Task: estimate the r²SCAN+rVV10 result for AgHg2AlTe4 (I-42m) (at 300 K).
Answer: intragranular κ_lat along the a axis (grain size 100 nm) 0.47 W/mK, b-axis κph within one 100 nm crystallite 0.47 W/mK and intragranular κ_lat along the c axis (grain size 100 nm) 0.32 W/mK

Task: estimate the r2SCAN result for calcium pyroniobate (C2/m) (at 300 K).
Answer: cubic anharmonic force as a percentage of the harmonic force at classical thermal displacements 15, Γ_4ph as a percentage of Γ_total for heat-carrying phonons 12 and percentage contribution of tunneling to thermal conductivity 9

Task: estimate the r²SCAN+SOC result for negative charge carriers (e⁻) in SnK₂O₂ (P2₁2₁2₁).
Answer: thermopower at 900 K for a doping level of 1e+18 cm⁻³ -746 uV/K, thermopower at 900 K for a doping level of 1e+19 cm⁻³ -548 uV/K, thermopower at 900 K for a doping level of 1e+20 cm⁻³ -351 uV/K and thermopower at 900 K for a doping level of 1e+21 cm⁻³ -157 uV/K

Q: What does HSE06+SOC give for negative charge carriers (e⁻) in SnSr₄Te₅ (I4/mmm)?
A: The thermopower at room temperature for a doping level of 1e+18 cm⁻³ is -395 uV/K, the thermopower at room temperature for a doping level of 1e+19 cm⁻³ is -198 uV/K, the thermopower at room temperature for a doping level of 1e+20 cm⁻³ is -56 uV/K and the thermopower at room temperature for a doping level of 1e+21 cm⁻³ is -34 uV/K.